FeCoNi2 [Pmmm] was studied in DFT (PBEsol), where its formation energy from the elements equals -0.03 eV per atom.